Simulation summary

| Crystal | Space group | Case | Theory | Electron affinity (EA) [eV] |
|---|---|---|---|---|
| Cu2Nb8O21 | C2/m | (010) surface, ending in half a plane of Cu over 6 O, from the bulk band edges | r²SCAN | 4.9 |
| PdKPS4(112) surface | P42/mnm, tetragonal | top layer half a plane of P, then S, from the bulk band edges | r2SCAN+rVV10 | 3.9 |
| CsUO5SeCl(010) surface | P21/c, monoclinic | top layer half a plane of Cs, then O, Cl, 2 O, USe, O, O, O, O, USe, 2 O, Cl, O, 2 Cs and O, from the bulk band edges | HSE | 3.3 |
| niobium nitride(001) surface | I41md, tetragonal | top layer Nb, then N, from the bulk band edges | HSE | 4.4 |
| Pd3CaBa2O6(001) surface | Fmmm, orthorhombic | top layer half a plane of Ba, then 2 O, from the bulk band edges | r²SCAN | 0.6 |
| Ir2CaP2(10-10) surface | P3221, trigonal | top layer P, then Ca, from the bulk band edges | HSE | 3.2 |
| Ca2CrVO7 | Cm | (20-1) surface, ending in 2 O over O, from the bulk band edges | r2SCAN+U | 4.9 |
| Ga3CuAs2Te2(114) surface | P-4m2, tetragonal | top layer Ga3CuAs2Te2, then Ga3CuAs2Te2, from the bulk band edges | r2SCAN+rVV10 | 4.3 |
| GaBi3S6(130) surface | Cmc21, orthorhombic | top layer S, then BiS, from the bulk band edges | r2SCAN+rVV10 | 4.2 |
| VBaN2(010) surface | Cmce, orthorhombic | top layer Ba, then N, from the bulk band edges | r²SCAN | 1.7 |
| chromium dinitride(10-10) surface | P63/mmc, hexagonal | top layer Cr, then 4 N, from the bulk band edges | HSE | 3.5 |
| BiInPd2Ti2(101) surface | I-42d, tetragonal | top layer half a plane of Pd, then TiBi, Pd and TiIn, from the bulk band edges | HSE | 3.7 |